| Crystal | Symmetry | System | Method | Remark | Result |
|---|---|---|---|---|---|
| BaPd6Si4 | P-6m2 | - | BEEF-vdW | - | density of states within about 0.4 eV of the Fermi level 0.418 states/eV per atom |
| Zr3CuAl3Ge2 | P-62m | neutral Al-on-Ge antisite, 27-atom cell | HSE06 | - | density of states within about 0.4 eV of the Fermi level 0.270 states/eV per atom |
| Cd2Ta2O7 | C2/m | - | PBEsol | - | energy of formation -2.19 eV/atom |
| PtInF$_6$ | P$\bar{1}$ | neutral H in an interstitial position ($\mathrm{H_{i}}$), 32-site supercell | r2SCAN | - | density of states within about 0.4 eV of the Fermi level 0.189 states/eV per atom |
| TiIr$_2$ | Cmmm | - | SCAN+rVV10 | doubtful: it includes the strain energy of another functional's geometry | energy of formation -0.95 eV/atom |
| TiMnAl2 | P4/mmm | (110) surface, 3.9 Å film | SOGGA | - | net moment 0.96 μB/atom |
| Rh$_2$PtAl | I$\bar{4}$m2 | Pb replacing Al ($\mathrm{Pb_{Al}}$), 1-in-8 replacement | HSE06 | - | density of states within about 0.4 eV of the Fermi level 0.717 states/eV per atom |
| L12 TiRh$_3$ | - | Cu replacing Rh ($\mathrm{Cu_{Rh}}$), 1-in-24 replacement | HSE06 | - | density of states within about 0.4 eV of the Fermi level 0.545 states/eV per atom |
| Ca$_2$TiPt$_3$Si$_4$ | P$\bar{4}$m2 | neutral vacant Ca site ($\mathrm{Va_{Ca}}$), 30-atom supercell, elemental reference states | r2SCAN | - | defect formation energy 3.95 eV |
| Hf3Au5 | P4/mmm | (110) surface, 9.9 Å film | HSE06 | - | work function 4.46 eV |
| CaMgP | I4/mmm | neutral vacant Ca site ($\mathrm{Va_{Ca}}$), 30-atom supercell, elemental reference states | HSE06 | doubtful: it includes the strain energy of another functional's geometry | defect formation energy 2.73 eV |
| BaGa$_2$Si$_2$ | Cmcm | - | HISS | - | density of states within about 0.4 eV of the Fermi level 0.104 states/eV per atom |
| CsKIn2Pb2 | P4mm | - | r2SCAN+rVV10 | doubtful | density of states within about 0.4 eV of the Fermi level 0.181 states/eV per atom |
| ScAgZn$_2$ | Fm$\bar{3}$m | Lu replacing Sc ($\mathrm{Lu_{Sc}}$), 1-in-8 replacement | optB88-vdW | doubtful: it includes the strain energy of another functional's geometry | substitution energy 0.19 eV |
| In6NP2As3 | P1 | neutral P vacancy (site 1 of 2), 24-atom cell, from the pure elements | LDA | doubtful: it includes the strain energy of another functional's geometry | defect formation energy 1.85 eV |
| Sc$_2$N | R$\bar{3}$m | neutral vacant N site ($\mathrm{Va_{N}}$) (site 2 of 2), N-rich environment, 24 atoms per supercell | HSE06 | doubtful: it includes the strain energy of another functional's geometry | defect formation energy 4.64 eV |
| SrFeRhAs2 | I-4m2 | - | HSE06 | - | density of states within about 0.4 eV of the Fermi level 0.294 states/eV per atom |
| Au$_5$AgSb | P4/mmm | neutral Au on the Ag site ($\mathrm{Au_{Ag}}$), 28-site supercell | r2SCAN | - | mean outward shift of the defect site's first shell of neighbours 0.009 Å; largest shift of a host atom 0.023 Å |
| InGa$_4$AlN$_3$As$_3$ | P3 | - | BEEF-vdW | - | volume 18.0 Å³/atom |
| HfWTi$_2$C$_4$ | R$\bar{3}$m | N replacing C ($\mathrm{N_{C}}$) (next to 3 Hf and 3 Ti), 1-in-16 replacement | r2SCAN | doubtful: the cells may differ in a second way, such as a distortion that only some of them made, so their differences needn't come from the stated change | density of states within about 0.4 eV of the Fermi level 0.222 states/eV per atom |
| Hf2TiSiGe | Pmc21 | - | r2SCAN | - | density 9.596 g/cm³; mean distance to the nearest neighbour 2.605 Å; lattice constant a 3.727 Å; lattice constant b 6.857 Å; lattice constant c 6.847 Å; mean distance from Si to its 9 nearest neighbours 2.701 Å |
| AuIn | - | (001) film, about 13 Å thick, with Pd for the outermost In | r2SCAN | - | work function 4.40 eV |
| HfZr$_2$NbZn$_8$ | Cm | neutral vacant Zr site ($\mathrm{Va_{Zr}}$) (next to 1 Hf, 12 Zn and 3 Zr), 36-atom supercell, elemental reference states | PBEsol | - | defect formation energy 1.85 eV |
| In$_6$NP$_5$ | Pmm2 | - | r2SCAN | - | lattice constant a 4.064 Å; lattice constant b 12.29 Å; lattice constant c 5.713 Å |
| lanthanum titanium trioxide | R$\bar{3}$c | F replacing O ($\mathrm{F_{O}}$), 1-in-18 replacement | r2SCAN+D3(BJ) | - | substitution energy 1.33 eV |
| calcium metagermanate wollastonite | P$\bar{1}$ | - | LDA | - | computed widest gap near the Fermi level 3.526 eV; computed gap between filled and empty levels 3.526 eV |
| Ta$_2$SbO$_7$F | Cmmm | - | SCAN+rVV10 | - | mean electron mass 0.33 m_e |
| Nb$_2$CoSi$_2$ | C2/m | (010)-oriented surface, film thickness 5.5 Å | r2SCAN+rVV10 | - | work function 4.56 eV |
| inverse Heusler Mn$_2$CoGa | - | Ag replacing Mn ($\mathrm{Ag_{Mn}}$) (next to 4 Co and 4 Mn), 1-in-16 replacement | PBEsol | doubtful | substitution energy 2.07 eV |
| Ca2N2I | C2/c | (010) surface, 8.1 Å film | optPBE-vdW | - | ionization energy 3.29 eV |
| TiRuO$_3$ | P2$_1$/m | - | SOGGA | doubtful: it includes the strain energy of another functional's geometry | energy of formation -1.84 eV/atom |
| Nb$_2$VCN$_2$ | Pm | B replacing C ($\mathrm{B_{C}}$) (site 1 of 2), 1-in-4 replacement | HSE12s | - | density of states within about 0.4 eV of the Fermi level 0.421 states/eV per atom |